the gas-phase oxidative addition Ir(acac)(CO)2 + Si2H6 → Ir(SiH3)2(acac)(CO)2, acac: acetylacetonate by ωB97X-D3(BJ) -> entropy of activation at 298 K with respect to the free reactants (singlet channel, 1 bar standard state) -168.3 J/(mol K), zero-point vibrational energy contribution to the enthalpy of activation from separated reactants along the singlet path 4.2 kJ/mol
cubic Al-Sc compound Al3Sc in Pm-3m, point defect C_i by PBEsol (remark: not checked against measurements) -> relative formation energy of C (most stable site = 0) under extreme Al-rich conditions, at which a native defect forms at no energy cost 0.00 eV, relative formation energy of C (most stable site = 0) under extreme Sc-rich conditions, at which a native defect forms at no energy cost 0.00 eV, ΔEf relative to the most stable C site (midpoint chemical potentials) 0.00 eV
non-crystalline MgSiO3, reaction Mg-O + HF → Mg-F + H-O of one molecule with one Mg-O bond, for cleavage of one typical Mg–O bond of length 2.35 Å, Mg center bound to 6 O, departing O bound to 1 Si and 3 Mg, angles at O of 79°, 113° and 126° to the bond by r2SCAN+rVV10 (remark: this method missed its lab check on reaction energies; a learned potential made the glass; other bonds change too; the search is unsure in glasses with a metal; the molecule falls apart with no barrier) -> ΔrG at 25 °C and gas partial pressures of 1 bar each -0.13 eV, ΔrG at 400 °C and gas partial pressures of 1 bar each 0.45 eV, ΔrG at 900 °C and gas partial pressures of 1 bar each 1.19 eV
4H-SiC in P6_3mc, (B_C + P_Si) complex, ground-state structure at each charge state q by HSE06 (remark: not checked against measurements) -> lowest principal elastic dipole moment at charge +1 and EF = Ev (positive sign: defect expands the lattice) -1.7 eV, second-largest principal value of the elastic dipole tensor Pij at q = +1 with the Fermi level at the valence band edge (positive sign for expansion) 4.0 eV, maximum principal elastic dipole, charge +1, EF − E_VBM = 0 (positive for expansion) 7.2 eV
Ba-doped tetragonal (P42/nmc) ZrO2 with Ba on 3.12% of cation sites and compensating vacancies on 1.56% of O sites, film constrained in plane to the (001) net of the polar phase, biaxially strained by -1%, own lowest-energy orientation, alloy modeled by one Zr31BaO63 SQS by r2SCAN+rVV10 -> Born effective charge Z* of Ba (average) 2.84 e, Born effective charge Z* of Zr (average) 5.43 e, Born effective charge Z* of O (average) -2.71 e
bare Mo(110), ordered monolayer of the thiol C12H10S (R-SH → RS* + ½ H2, R = biphenyl-4-yl), 4.77 molecules per nm², 2 per cell by rev-vdW-DF2 (remark: this kind of calculation missed its lab check) -> height of the monolayer's topmost atom above that of the uncoated surface, excluding hydrogen atoms 10.5 angstrom
amorphous In-Ga-Zn oxide (In:Ga:Zn = 1:2:1), O atom (neighbours Ga at 1.86 Å (which has 5 O), Zn at 1.91 Å (4 O), In at 2.06 Å (5 O); 2.53 Å from the defect) at an O vacancy (charge +2; the missing O was bonded to 1 In and 2 Ga; nearest metals In at 1.8 Å, Ga at 1.9 Å, Ga at 2.2 Å, Ga at 3.5 Å and Zn at 3.7 Å) by r2SCAN with half a core hole (remark: such values missed their lab check; a learned potential made the glass; includes a lasting rearrangement of the glass) -> O K-edge XANES onset shift (same atom, with defect minus without) -0.87 eV, O K-edge XAS spectral centroid relative to that of the same atom in the absence of the defect 0.84 eV
a-GaZnO (Ga:Zn = 1:1), O atom (bonded to 1 Ga and 2 Zn; to 2 Ga and 1 Zn without the defect; 1.66 Å from the defect) at an O vacancy (charge +2; the missing O was bonded to 1 Ga and 2 Zn; nearest metals Ga at 1.8 Å, Zn at 2.1 Å, Zn at 2.2 Å, Ga at 3.2 Å and Zn at 3.5 Å) by HSE06 on r2SCAN geometries (remark: such values missed their lab check; a learned potential made the glass) -> C_Q(¹⁷O) 5.41 MHz
unimolecular decomposition of RuO2(OH)(g) to RuO(OH)(g) and O(g) by CCSD(T)//ωB97X-D3(BJ) (remark: not checked against measurements; some of this molecule's thresholds have a large triples correction; a ground state's spin is unsure) -> energy required to break the bond at T = 0 K 4.86 eV
clean TiN(100) surface, N atom (in C2H6N; bonded to 2 C, and to Ti of the surface) of the adsorbed product of the step SiMe2(NMe2)2 → SiMe2(NMe2)* + NMe2*, adsorbed at a surface density of 0.86 × 10¹⁴ per cm² by RPBE ΔSCF on r2SCAN+rVV10 geometries (remark: its lab check passed, but had no case like this; the product may have lower forms) -> EB(N 1s) (EF = 0, calibrated to one experimental line) 397.81 eV, N 1s relative binding energy (substrate line set to zero) 0.59 eV
the aqueous equilibrium [Zn(H2O)6]²⁺ + C3H5O3⁻ ⇌ [Zn(C3H5O3)(H2O)5]⁺ + H2O, ligand, in any protonation state: L-lactate by ωB97M-V/SMD//B3LYP-D4 with 12 explicit outer waters (remark: this method missed its lab check; the method's mean absolute error on like measurements is 1.8 log units) -> log10 of the stability constant at 25 °C 4.0, ΔG°_rxn(25 °C) -22.7 kJ/mol
an N dangling bond (backed by two Si) near the interface of Si3N4 on Si(001), 1.6 Å into the amorphous Si3N4 from interface 1, total charge 0, reaction: N-H → bare N + H on a nearby anion by RPBE + transition-state theory with a kT/h prefactor (remark: one path at one site in one model; not checked against measurements) -> log₁₀ of the forward reaction rate (s⁻¹) including zero-point energy at 125 °C -0.1, log₁₀ of the forward reaction rate (s⁻¹) including zero-point energy at 400 °C 5.5